Relaxed structures from a DFT study of interstitial H in amorphous In-Al oxide (In:Al = 2:1)

They can include metastable forms and reference structures, such as a clean host or a free molecule. Learned potentials proposed many of the starting structures, and made any amorphous part.

A periodic cell (Al20HIn40O90, charge -1), relaxed in r2SCAN:
151
Lattice="12.3794 0 0 0 12.3794 0 0 0 12.3794" pbc="T T T"
In 10.819 8.497 0.005
O 4.07 5.314 0.094
O 1.034 5.403 0.077
O 6.477 6 0.135
In 5.778 3.944 0.209
O 9.784 10.354 0.229
Al 6.3 0.035 0.308
O 1.189 2.25 0.303
O 8.714 7.638 0.256
In 7.841 9.537 0.406
O 4.561 12.253 0.42
In 2.475 4.003 0.471
In 11.393 5.312 0.648
O 5.753 8.454 0.574
In 1.955 8.918 1.211
O 7.528 0.201 1.545
In 9.569 1.038 1.576
In 7.913 6.218 1.627
O 11.44 3.374 1.67
O 11.62 0.622 1.761
In 4.038 1.505 1.757
O 5.839 2.622 1.864
O 2.188 0.181 2.067
O 9.737 5.38 2.109
O 11.209 7.521 2.123
O 3.724 9.968 2.075
O 0.338 9.951 2.246
O 8.719 2.808 2.41
O 2.695 3.037 2.441
O 7.23 10.012 2.358
In 0.671 2.032 2.469
In 5.479 8.834 2.725
Al 7.786 11.525 2.936
Al 7.071 3.114 2.983
Al 10.233 3.618 3.001
O 6.897 4.869 2.971
O 1.656 7.931 2.992
Al 3.208 11.388 3.038
O 7.045 7.388 3.134
O 4.622 0.074 3.198
O 4.411 6.904 3.167
In 11.629 11.449 3.163
O 9.487 11.999 3.217
Al 12.298 8.48 3.283
Al 10.563 6.44 3.479
Al 2.757 6.908 3.847
Al 5.747 5.927 3.882
O 11.054 4.816 4.016
O 1.883 5.403 3.969
O 10.405 2.279 4.257
O 11.198 9.63 4.263
O 0.622 3.186 4.374
O 0.195 0.554 4.476
In 2.931 3.655 4.498
O 12.033 7.04 4.49
O 7.21 12.052 4.514
O 6.866 2.354 4.579
O 4.899 4.527 4.65
Al 0.286 5.01 4.644
Al 7.865 7.595 4.688
O 2.696 10.9 4.671
O 9.408 6.841 4.755
O 5.428 9.464 4.758
In 5.287 0.888 4.932
In 8.886 0.947 5.122
O 8.312 9.226 5.168
O 3.25 1.658 5.259
Al 11.903 2.046 5.332
O 6.515 6.639 5.426
O 2.966 7.405 5.509
Al 9.966 9.814 5.48
In 1.759 0.012 5.808
In 3.737 9.29 5.901
In 6.829 10.504 5.951
O 9.768 11.473 5.989
In 6.184 3.821 6.154
O 0.137 5.241 6.435
In 11.305 7.093 6.535
O 10.575 1.455 6.596
O 2.784 4.321 6.573
O 5.388 11.92 6.561
O 0.631 2.2 6.83
O 8.155 3.876 6.782
O 0.143 11.403 6.884
In 2.084 6.239 7.039
O 10.48 9.044 6.984
O 7.821 0.995 7.132
O 5.267 2.184 7.07
Al 6.015 6.897 7.117
Al 10.919 12.135 7.142
O 0.729 7.833 7.191
In 3.067 2.442 7.375
O 4.866 8.127 7.476
Al 6.147 0.751 7.627
O 2.897 9.967 7.632
O 5.679 5.259 7.668
O 2.453 0.476 7.774
O 7.573 7.2 7.864
In 0.794 9.677 7.949
O 7.516 10.186 7.874
In 9.2 2.377 7.958
In 8.639 5.427 7.97
In 0.039 3.795 8.098
O 10.235 6.777 8.399
In 8.965 8.686 8.384
O 10.348 4.097 8.502
O 10.913 12.368 8.868
O 2.892 6.258 9.015
In 3.44 11.47 9.036
O 5.514 0.2 9.188
In 0.651 0.544 9.168
O 3.511 3.123 9.289
In 3.789 8.206 9.299
In 4.483 4.97 9.351
O 0.08 5.448 9.413
O 1.271 10.952 9.54
O 0.264 2.473 9.693
In 6.769 10.699 9.749
O 8.223 2.549 9.782
O 1.7 8.476 9.806
Al 10.698 5.511 9.911
H 6.705 3.394 9.982
O 8.703 5.52 10.129
O 4.633 10.014 10.058
O 8.47 11.919 10.211
O 8.013 8.927 10.276
O 5.867 3.719 10.395
O 5.272 6.915 10.401
O 2.853 0.507 10.518
In 4.566 1.729 10.513
O 11.499 9.668 10.494
Al 8.185 1.135 10.802
In 1.031 6.705 10.768
In 7.431 7.01 10.845
In 10.458 11.439 10.808
Al 0.916 9.712 10.87
O 12.221 0.212 11.307
O 10.707 4.111 11.326
O 11.079 6.644 11.34
O 6.593 1.306 11.537
In 11.735 2.284 11.593
In 8.615 3.848 11.636
O 9.613 1.422 11.886
O 6.501 10.847 11.877
O 2.114 10.497 12.052
Al 4.805 6.959 12.236
O 3.373 8.048 12.166
O 0.551 8.378 12.154
In 4.373 10.085 12.236
In 1.744 0.163 12.307
O 4.02 2.647 12.308

A periodic cell (Al20HIn40O90, charge -1), relaxed in HSE06:
151
Lattice="12.3794 0 0 0 12.3794 0 0 0 12.3794" pbc="T T T"
In 10.833 8.484 0.019
O 1.024 5.374 0.058
O 6.489 6.005 0.15
In 5.773 3.963 0.213
O 4.079 5.324 0.171
O 9.785 10.319 0.211
Al 6.323 0.021 0.294
O 1.172 2.257 0.29
O 8.705 7.644 0.261
In 7.846 9.537 0.438
O 4.593 12.238 0.434
In 2.48 4.006 0.481
In 11.389 5.274 0.638
O 5.765 8.464 0.592
In 1.96 8.928 1.227
O 7.553 0.202 1.526
In 9.578 1.068 1.584
In 7.921 6.223 1.642
In 4.051 1.508 1.738
O 11.435 3.383 1.7
O 11.619 0.638 1.793
O 5.846 2.632 1.843
O 2.202 0.195 2.041
O 9.75 5.392 2.097
O 11.2 7.547 2.131
O 3.729 9.979 2.084
O 0.353 9.967 2.269
O 8.722 2.817 2.438
O 2.693 3.031 2.435
O 7.223 10.033 2.367
In 0.668 2.053 2.451
In 5.471 8.847 2.732
Al 7.798 11.544 2.93
Al 7.061 3.127 2.979
Al 10.235 3.626 3.029
O 6.884 4.88 2.965
O 1.639 7.926 2.988
Al 3.212 11.408 3.03
O 7.024 7.397 3.118
O 4.61 0.108 3.201
O 4.392 6.923 3.179
In 11.638 11.46 3.176
O 9.495 12.018 3.212
Al 12.288 8.495 3.285
Al 10.562 6.458 3.478
Al 5.726 5.934 3.871
Al 2.738 6.913 3.852
O 11.046 4.836 4.031
O 1.872 5.404 3.982
O 10.393 2.29 4.295
O 11.188 9.649 4.254
O 0.61 3.184 4.358
O 0.191 0.545 4.504
In 2.921 3.658 4.496
O 12.013 7.064 4.506
O 7.229 12.072 4.507
O 6.82 2.376 4.568
O 4.882 4.537 4.642
Al 0.279 5.004 4.657
O 9.374 6.853 4.707
Al 7.841 7.605 4.671
O 2.707 10.919 4.663
O 5.424 9.469 4.768
In 5.278 0.912 4.927
In 8.915 0.916 5.13
O 8.293 9.235 5.157
O 3.241 1.668 5.27
Al 11.907 2.042 5.339
O 6.486 6.653 5.404
O 2.934 7.424 5.51
Al 9.953 9.8 5.466
In 1.765 0.002 5.812
In 3.739 9.287 5.898
In 6.826 10.524 5.933
O 9.779 11.457 5.993
In 6.172 3.825 6.136
O 0.144 5.254 6.443
O 5.398 11.943 6.532
O 10.572 1.433 6.621
O 2.78 4.315 6.569
In 11.332 7.105 6.557
O 0.616 2.235 6.823
O 8.13 3.892 6.793
O 0.16 11.377 6.88
In 2.097 6.236 7.037
O 10.443 9.016 6.963
O 7.818 1.004 7.114
O 5.268 2.192 7.061
Al 5.997 6.895 7.095
Al 10.937 12.11 7.142
O 0.739 7.831 7.241
In 3.064 2.44 7.367
O 4.838 8.104 7.488
Al 6.145 0.759 7.611
O 5.67 5.259 7.646
O 2.913 10.017 7.599
O 2.432 0.485 7.784
O 7.57 7.186 7.8
In 9.175 2.393 7.933
In 0.848 9.682 7.95
O 7.484 10.191 7.86
In 8.64 5.434 7.967
In 0.016 3.793 8.1
In 8.919 8.676 8.338
O 10.229 6.767 8.385
O 10.336 4.091 8.496
O 10.952 12.296 8.868
O 2.917 6.24 8.995
In 3.451 11.474 9.038
O 5.509 0.195 9.166
In 0.649 0.513 9.171
O 3.539 3.103 9.273
In 4.49 4.949 9.316
In 3.819 8.173 9.339
O 0.065 5.436 9.421
O 1.299 10.933 9.549
O 0.257 2.443 9.668
In 6.783 10.696 9.749
O 8.238 2.53 9.774
O 1.737 8.45 9.834
Al 10.684 5.509 9.907
H 6.695 3.396 9.999
O 8.698 5.53 10.121
O 4.634 10.01 10.061
O 8 8.896 10.226
O 8.494 11.907 10.215
O 5.862 3.725 10.403
O 5.275 6.899 10.428
O 2.879 0.489 10.537
In 4.572 1.723 10.514
O 11.535 9.656 10.531
Al 8.205 1.124 10.801
In 0.989 6.702 10.777
In 10.475 11.404 10.806
In 7.44 7.011 10.875
Al 0.944 9.693 10.885
O 12.22 0.206 11.309
O 10.701 4.095 11.322
O 11.077 6.63 11.353
O 6.6 1.281 11.511
In 11.739 2.274 11.554
In 8.61 3.84 11.618
O 9.621 1.428 11.896
O 6.524 10.83 11.869
O 2.114 10.496 12.07
O 3.398 8.068 12.203
O 0.567 8.357 12.172
In 4.383 10.082 12.241
In 1.736 0.161 12.301
O 4.018 2.655 12.299
Al 4.814 6.962 12.266
